Simulation summary

With HSE, we obtain for Ta substituting for W in WIr3 (Pm-3m) (1 in 8) a mean density of states in a window of roughly ±0.4 eV centred on E_F of 0.508 states/eV per atom.
With SCAN+rVV10, we obtain for hexagonal AcAt3(0001) (P6_3/m) (7.4 Å thick film) a calculated energy band gap of 2.5 eV.
With SevenNet-l3i5 (machine-learned potential), we obtain for rhombohedral ordered BaSe0.5Te0.5(11-20) (R-3m) (9.5 Å thick film) a γ_surf of 0.5 J/m².
Calculations on monoclinic Ir6MoTa5 (Cm) (dopants on nearby sites) with HSE yield a mean density of states in a window of roughly ±0.4 eV centred on E_F of 0.556 states/eV per atom.
With HSE, we obtain for orthorhombic CuIrB (Fdd2) a mean density of states in a window of roughly ±0.4 eV centred on E_F of 0.142 states/eV per atom.
With HSE, we obtain for hexagonal ReTaSi (P-62m) (remark: doubtful: it includes the strain energy of another functional's geometry) a ΔE_f of -0.6 eV per atom.
With LDA, we obtain for tetragonal NiNb(110) (P4/mmm) (9.6 Å thick film) (remark: doubtful: it includes the strain energy of another functional's geometry) a γ_surf of 2.6 J/m².
With GGA-PBEsol, we obtain for the (11-20) surface of Sr2BiI (R-3m) (9.7 Å film) an ionization potential of 3.7 eV.
With GGA-PBEsol, we obtain for a neutral Pd monovacancy (11-fold site) in hexagonal Pd6SrSb4 (P-6m2) (33-atom host supercell, chemical potentials taken from the elemental phases) a defect formation energy of 1.0 eV.
With TASK, we obtain for Rb2MnHgCl6 (R-3) (remark: not the ground state) a largest on-site spin moment of 4.597 μB.
With PBEsol+DMFT, we obtain for VPtPd6 (P4/mmm) a largest screened d-shell local moment in the paramagnetic phase of 0.853 μB, a largest instantaneous d-electron local moment of 2.097 μB and a quasiparticle mass enhancement factor m*/m_b of 1.373.
With GGA-PBEsol, we obtain for rhombohedral ordered AlP0.5As0.5 (R-3m) a bulk modulus of 98 GPa.
With SOGGA, we obtain for the neutral C interstitial in tetragonal Ta3S2 (I4/mmm) (periodic cell with 25 atoms) a mean density of states in a window of roughly ±0.4 eV centred on E_F of 0.475 states/eV per atom.
Calculations on monoclinic Ga4Y5 (C2/m) with HSE yield a mean density of states in a window of roughly ±0.4 eV centred on E_F of 0.556 states/eV per atom.
Calculations on cubic FeWV2 (Fm-3m) with HSE yield a mean density of states in a window of roughly ±0.2 eV centred on E_F of 0.204 states/eV per atom and a mean Fermi velocity ⟨v_F⟩ of 3.957 10⁵ m/s.
Calculations on Mo replacing Nb in cubic V2Nb (Fd-3m) (site fraction 1/8) with GGA-PBEsol yield a ΔE_sub of 0.0 eV.
With HSE, we obtain for the (001) facet of monoclinic bismuth oxyselenide (Bi2O2Se) (C2/c) (11.5 Å thick film) an ionization potential of 6.6 eV. Experimentally, Bi2O2Se (I4/mmm) has an ionisation energy of 5.1 eV (n-type, valence band level).
With SOGGA11, we obtain for Sr substituting for Ca in Ca2YCu4Ge4 (C2/m) (1 in 6) (remark: doubtful: it includes the strain energy of another functional's geometry) a ΔE_sub of 0.6 eV.
With r²SCAN, we obtain for a neutral K monovacancy in orthorhombic LiK2As (Cmcm) (periodic cell with 32 atoms) an average nearest-neighbor outward relaxation at the defect site of -0.067 Å and a maximum displacement of a host atom from its unrelaxed position of 0.678 Å.
With optB88-vdW, we obtain for Pb replacing Al in AlTa2C MAX phase (P6_3/mmc) (site fraction 1/8) a mean density of states in a window of roughly ±0.4 eV centred on E_F of 0.350 states/eV per atom.
Calculations on CaGaI3 (C2/m) with PET-OMAD-S (machine-learned potential) yield a ΔE_f of -1.2 eV per atom.
With HSE12s, we obtain for a neutral N monovacancy (site 1 of 3) in monoclinic TiHf5N5 (C2/m) (periodic cell with 33 atoms) a mean density of states in a window of roughly ±0.4 eV centred on E_F of 0.355 states/eV per atom.
With optB86b-vdW, we obtain for tetragonal titanium trialuminide (TiAl3) (I4/mmm) a mean density of states in a window of roughly ±0.4 eV centred on E_F of 0.390 states/eV per atom.
With HSE, we obtain for orthorhombic InCu2 (Cmcm) a mean density of states in a window of roughly ±0.2 eV centred on E_F of 0.229 states/eV per atom.